Calculated properties

Compound & Case & Functional & Remark & Average magnitude of C_Q(⁶⁷Zn) over 5 such Zn sites [MHz] & Lower end of the range of ⁶⁷Zn C_Q magnitudes across 5 sites occupied by zinc [MHz] & 5-site maximum of the magnitude of C_Q = eQV_zz/h for Zn-67 where the atom in question is Zn [MHz] & 1σ variation over 5 Zn sites in the unsigned ⁶⁷Zn NMR quadrupolar coupling C_Q [MHz] \\
\hline
amorphous indium-zinc oxide (2:1 In:Zn) & metal with a share of the trapped electrons at an O vacancy holding one H (charge -1; with two electrons trapped on metals) & LAK on r²SCAN geometries & such values missed their lab check; a learned potential made the glass; most sites may ionize in a larger cell; some sites aren't minima in HSE06; some sites include a lasting rearrangement of the glass; most sites are probably less stable than at charge +1 & 20.8 & 10.5 & 30.1 & 8.7 \\